DFT results

We ran r2SCAN meta-GGA on Al₆ScTi in P4/mmm, #123 and found that its mean Bader basin volume V_Bader of Sc is 11.4 Å3, its mean Bader basin volume V_Bader of Ti is 12.3 Å3 and its mean Bader basin volume V_Bader of Al is 17.7 Å3.

When TlAg2AuBr8 in P-1 is calculated with r2SCAN+rVV10, the mean Bader basin volume V_Bader of Tl is 20.4 Å3, the mean Bader basin volume V_Bader of Ag is 22.7 Å3, the mean Bader basin volume V_Bader of Au is 20.6 Å3 and the mean Bader basin volume V_Bader of Br is 33.4 Å3.